First-principles data

Compound & Space group & System & Method & Remark & Result \\
\hline
β-Si3N4(0001) with surface densities of 6.0 nm⁻² for OH and 6.0 nm⁻² for NH & - & band of the Si-O stretch of OH bonded to Si (the higher in wavenumber of 2 such; one mode per cell), supercell cross-section 1.5 nm² & r²SCAN+rVV10 & - & ⟨d⟩ of the stretching bonds 1.632 Å; axial component of the bond's Cartesian interatomic force constant 26.0 eV/Å²; portion of the band attributable to the stated motion 77 % \\
N dangling bond bonded to three Ga in the Al2O3/GaN(0001) interfacial region & - & 1.0 Å into the GaN from interface 2, the N face, (000-1), of GaN against Al2O3, total charge 0, reaction: N• + H2 → N-H + H & r²SCAN+rVV10 & one path at one site in one model; the start is hardly a minimum; the top is that of the reactants' approach, before the bond breaks; not checked against measurements & forward energy barrier 0.00 eV \\
gaseous MoHCpCl2 & - & - & ωB97X-D3(BJ) & - & electric dipole moment 6.19 D \\
zinc-blende ZnSe & F-43m & Er on Zn's site, with chemical potentials relative to the elements of 0 eV for Er and 0 eV for Zn & r²SCAN with HSE06 band edges & the guest's 4f shell is frozen; not checked against measurements & E_f(q = +1, E_F = E_VBM) -3.03 eV; defect formation energy E^f for a mid-gap Fermi level -1.81 eV \\
wurtzite gallium(III) nitride & P63mc, No. 186 & Cd atom occupying a Ga lattice site adjacent to a Ga monovacancy, total magnetization (μB): 2 for q = 0, 3 for q = -1, metastable minimum for q = 0 & HSE06 & the same atoms are lower as another defect; may be a broken-symmetry spin state; the spin is unsure; the carrier's state changes on the way, so the curve is extrapolated; the carrier changes its orbital on the way; such barriers missed their lab check, and real ones can be far lower & Marcus activation energy for electron capture by the defect in charge state 0 1.54 eV \\
NO adsorbed on Ru(0001) with a precoverage of 5.9 CH3 nm⁻² & - & cell cross-section 1.02 nm^2 & rev-vdW-DF2 & this method missed its lab check on clean surfaces & adsorption energy ΔE_ads (exothermic negative) -2.85 eV; ΔΔE_ads vs. clean surface (positive = weaker binding) 0.02 eV \\
rutile TiO2 & P42/mnm & Ni on Ti's site, charge -1, spin 1/2, about C2h symmetry, nucleus: Ti with 6 O at 1.86 to 2.01 Å, 3.53 Å from the atom with the most spin, mean of 4 alike & DD-PBE0 on HSE06 geometries & not checked against measurements & ⁴⁷Ti quadrupolar coupling constant -23.4 MHz \\
monoclinic ZrO2 & P21/c & Cl on O's site next to Mg on Zr's site, in its lowest form at each charge & HSE06 & not checked against measurements & ΔE_f (q = -1, E_F = E_VBM) at a hydrostatic volume change ΔV/V_0 = -1.5% 134 meV; ΔE_f (q = -1, E_F = E_VBM) at a hydrostatic volume change ΔV/V_0 = +1.5% -150 meV; E_form(ε_biax = +2%) − E_form(ε_biax = 0), (001) plane, q = -1, E_F = E_V -298 meV; change in defect formation energy at -1% strain under uniaxial stress along [100], charge state -1, Fermi level at the VBM 69 meV; change in defect formation energy at +1% strain under uniaxial stress along [100], charge state -1, Fermi level at the VBM -74 meV \\